With r2SCAN meta-GGA, we obtain for NbAl4 in I4/mmm a net magnetization of 0.00 μB/atom.
Calculations on wurtzite zinc sulfide in P6₃mc with HSE06 hybrid DFT yield a calculated band gap Eg of 3.50 eV. When ZnS (P63mc) is measured, the band gap is 3.91 eV (2H, 2 K, gap at Gamma).